Formula & Space group & Case & experiment & Theory & Remark & Result \\
\hline
Ba₂ScFeO₆ & No. 225 & - & - & hybrid DFT (HSE06) & not the ground state & lattice constant a 7.971 Å; ρ 6.182 g/cm^3; mean nearest-neighbour (NN) spacing 2.085 Å \\
Ta4W2Ti3 & P-3m1 & - & - & r2SCAN+SOC & - & calculated E_g 0.00 eV \\
NbVMn₂ & No. 65 & - & - & MACE-MPA-0 (machine-learned potential) & - & volume 13.2 Å^3/atom \\
HfMoGe & Pnma & -0.5% biaxial strain in the (010) plane & - & DFT (r2SCAN) & without LO-TO splitting & highest-frequency Γ mode without LO–TO splitting 312 cm⁻¹ \\
TiNbMoGa & Cmm2 & - & - & DFT-PBEsol & doubtful: it relaxed to a cell whose proportions differ from the given one's by over 8% & calculated E_g 0.00 eV \\
LaTe₂ & No. 14 & - & - & hybrid DFT (HSE06) & doubtful: so small a gap may close between the k-points & calculated E_g 0.06 eV \\
L12 CrNi₃ & - & - & - & DFT-PBEsol & - & mean density of states in a window of roughly ±0.4 eV centred on E_F 1.216 states/eV per atom; spin polarization near the Fermi level 64.74 %; highest zone-center phonon frequency of the computed cell 311.6 cm⁻¹; maximum local spin moment 2.016 μB \\
SnTe₂ & No. 194 & lattice parameters set to TiTe₂ values & - & r2SCAN+rVV10+SOC & - & calculated E_g 0.00 eV \\
AlIn2AuO6 & P-1 & - & - & DFT-PBEsol & - & elastic Debye temperature θ_D 445.7 K \\
Nb & No. 227 & - & - & TPSS & doubtful: it includes the strain energy of another functional's geometry & total energy with respect to the body-centered cubic phase 175.1 meV/atom \\
Pb₃HgSe₂Te₂ & No. 166 & - & - & HSE03 & - & effective mass of electrons 0.17 m_0 \\
LaRuP & No. 129 & - & - & HISS & - & calculated E_g 0.00 eV \\
V₃Ag & No. 223 & - & - & MACE-MPA-0 (machine-learned potential) & - & volume 14.6 Å^3/atom \\
Cd4Hg2S4TeSe & P1 & - & - & DFT (r2SCAN) & - & orientationally averaged effective hole mass (harmonic average) 0.198 m_0; highest zone-center phonon frequency of the computed cell 281.0 cm⁻¹; ΔE_mix vs. Cm Cd₂HgS₂Te and Cm Cd₂HgS₂Se 2.232 meV/atom \\
Ti₂S₄Br₃Cl & No. 1 & - & - & BEEF-vdW & - & calculated lowest direct bandgap 0.994 eV \\
RuMn & No. 166 & lattice parameters set to NiMn values & - & PET-OMat-S (machine-learned potential) & - & lowest optical-branch frequency at the BZ center (negative for an imaginary mode) 131.4 cm⁻¹ \\
ordered Cd₀.₇₅Hg₀.₂₅Te & No. 160 & +2.25% [1-100] uniaxial strain & Cd0.75Hg0.25Te (alloy, F-43m): optical gap 1.03 eV (film, electrodeposited, annealed at 300 C, optical absorption) & AM05 & doubtful: the gap is so narrow that the bands may be crossed or inverted & calculated E_g 0.05 eV \\
ScAl₃B₈ & No. 191 & - & - & PET-OMAD-S (machine-learned potential) & - & volume 8.8 Å^3/atom \\
BaBi₂O₄ & No. 12 & (100) in-plane biaxial strain of +2.4% & - & DFT (LDA) & - & volume 18.3 Å^3/atom \\
Y3GaSe2 & Immm & +2% biaxial strain in the (001) plane & - & PET-OMAD-S (machine-learned potential) & - & lowest optical-branch frequency at the BZ center (negative for an imaginary mode) 87.78 cm⁻¹ \\
ScTaO₄ & No. 13 & lattice parameters set to ScBiO₄ values & - & r2SCAN0 & - & calculated E_g 6.49 eV \\
PbSnSSe & No. 160 & - & - & DFT (r2SCAN) & - & lattice constant a 4.240 Å; unit-cell parameter c 41.59 Å; ρ 6.724 g/cm^3; mean nearest-neighbour (NN) spacing 2.970 Å; smallest first-neighbour distance of selenium 2.989 Å; distance from Se to its farthest first-shell neighbor 3.053 Å \\
SnGeP2 & I-42d & - & - & DFT (r2SCAN) & - & mean density of states in a window of roughly ±0.2 eV centred on E_F 0.217 states/eV per atom \\
Ga2Te2S3 & C2/m & - & - & rVV10 & doubtful: the cell and its end members may not have kept one structure & ΔE_mix vs. C2/m Ga₂Te₅ and C2/m Ga₂S₅ -9.883 meV/atom \\